DFT results

Calculations on a FeRh2Ni(11-20) slab [P-6m2, no. 187] (7.8 Å film) with PET-OMat-S (machine-learned potential) yield a γ_surf of 2.24 J/m².
Calculations on the (010) surface of Pb5S4Se [Immm] (8.9 Å film) with revTPSS yield an electron affinity (EA) of 3.47 eV.
With HSE06@PBE, we obtain for a 2D sheet of indium monotelluride (InTe) [R3m, no. 160] (2 layers) an E_vac − E_VBM of 5.24 eV.
Calculations on NbSiC2 [P3m1, no. 156] with PBEsol yield a density of states N(E) averaged over approximately EF ± 0.4 eV of 0.221 states/eV per atom.
With PBE, we obtain for Au_Zn in BeZnO2 [I-42d, no. 122] (1 in 10) a unit cell dimension a of 4.350 Å, a c-axis lattice parameter of 7.960 Å, a mean dopant-site bond length (CN = 4) of 2.194 Å and a relative variation of the volume per atom of 1.613 %.
With r2SCAN, we obtain for Ga5AlSb2As4 [P1, no. 1] an electron band mass of 0.05 mₑ.
With r2SCAN, we obtain for a NaO3Br(0 0 1) slab [P2_13, no. 198] (10.0 Å film) an electron affinity (EA) of 2.09 eV.
Calculations on V_Ge× (site 7 of 9) in SnGe9 [Cm, no. 8] (30-atom cell, Sn-rich) with MACE-MPA-0 (machine-learned potential) yield an E_form of 1.32 eV.
With optB88-vdW, we obtain for MoSeTe [P3m1] (remark: doubtful: it includes the strain energy of another functional's geometry) a ΔEf of -0.41 eV atom⁻¹.
Calculations on the (110) surface of Heusler TiFe2Sn [Fm-3m] (4.2 Å film) with SevenNet-l3i5 (machine-learned potential) yield a γ_surf of 1.05 J/m².
Calculations on Zr3N2 [R-3c, no. 167] with PBE yield a unit cell dimension a of 5.656 Å and a c-axis lattice parameter of 15.73 Å.
Calculations on a CuPt-ordered InAlP2(11-20) slab (6.0 Å film) with LDA yield an E_vac − E_VBM of 5.54 eV.
Calculations on Cr3CuC [Pm-3m] with MACE-MPA-0 (machine-learned potential) yield a maximum phonon frequency at Γ (simulation cell) of 727.0 cm⁻¹.
Calculations on TiHfCN [Pm, no. 6] with r2SCAN yield a ΔEf of -1.57 eV atom⁻¹.
Calculations on V_Te× in zinc orthotellurate (Zn3TeO6) [R3, no. 146] (40-atom cell) with r2SCAN yield a mean outward relaxation of the nearest neighbours around the defect of 0.257 Å and a maximum atomic displacement in the host lattice of 0.423 Å.
Calculations on CoCuGe2 [Pmn21] with PET-OMat-S (machine-learned potential) yield a ΔEf of -0.05 eV atom⁻¹.
Calculations on a rutile hafnia(0 0 1) slab (9.6 Å film) with PBE yield a theoretical minimum direct band gap of 3.975 eV. Experimentally, bulk HfO2 (phase not stated) has a smallest direct gap of 5.9 eV.
Calculations on a Li4WO4(1 0 1) slab [I4/m, no. 87] (11.6 Å film) with SevenNet-0+D3(BJ) (machine-learned potential) yield a γ_surf of 0.69 J/m².
With PBEsol, we obtain for V_Te× (next to 3 Sb and 3 Sn) in a sheet of SnBiSbTe4 (28-atom cell) an electron affinity (EA) of 4.24 eV.
Calculations on Cl_S (site 3 of 3) in Sn2S3Se [P3m1, no. 156] (1 in 12) with PBE+D3 yield a theoretical largest energy gap near the Fermi level of 0.426 eV and a theoretical energy separation between the highest filled and lowest empty states of 0.000 eV.
With PBE, we obtain for Mn_Ga× (next to 4 Mn and 8 V) in V3Mn3Ga2N2 [P-4m2, no. 115] (40-atom cell) a density of states N(E) averaged over approximately EF ± 0.4 eV of 0.936 states/eV per atom, a spin polarization ratio near the Fermi energy of -11.02 %, a cell spin magnetic moment of 18.57 Bohr magnetons and a largest on-site spin moment of 2.348 Bohr magnetons.
With PBEsol, we obtain for a sheet of HfSeS a unit cell dimension a of 6.309 Å, a lattice constant b of 10.97 Å, an average nearest-neighbour interatomic distance of 2.565 Å, a thickness d from the bottommost to the topmost atom of 3.205 Å and an average distance between Se and its 3 nearest neighbours of 2.659 Å.
Calculations on the (001) surface of YNbO4 [P21] (5.3 Å film) with PBEsol yield a γ_surf of 1.80 J/m².
With rev-vdW-DF2, we obtain for a B1 barium monoxide(0 0 1) slab (14.0 Å film) an E_vac − E_VBM of 3.37 eV. In the lab, BaO (Fm-3m) shows an ionisation energy of 5 eV (photoemission threshold).